Simulation summary

r²SCAN predicts that AlCr$_4$ (space group No. 166) (temperature: 300) (remark: without scattering by spins) has a largest eigenvalue of κ$_{lat}$ (r2SCAN, phonon BTE, T = 300 K) of 51.23 W/m-K, a direction-averaged phonon thermal conductivity of the isotopically pure crystal at 300 K from the Boltzmann transport equation with r2SCAN of 58.16 W/m-K, an aa component of the lattice thermal conductivity tensor at 300 K (BTE with r2SCAN force constants) of 51.23 W/m-K, a lattice contribution to the thermal conductivity along b at 300 K (Boltzmann transport, r2SCAN meta-GGA) of 51.23 W/m-K and a r2SCAN BTE lattice thermal conductivity along c at 300 K of 48.74 W/m-K.
r2SCAN+rVV10 predicts that In$_3$Li$_2$NaS$_3$Se$_3$ (space group No. 157) has a G of 25 GPa and a Young's modulus of elasticity of 65 GPa.
rev-vdW-DF2 predicts that Ag4Br (space group Cmcm) has a computed bandgap of 0.00 eV.
r²SCAN gives Al$_6$CaY (space group No. 123) a D$_{calc}$ of 3.13 g/cm^3, an energy above the convex hull of competing phases of 79 meV/atom, a cohesive energy of the solid of 3.77 eV atom⁻¹ and a DOS(E$_F$) of 0.32 per eV per atom.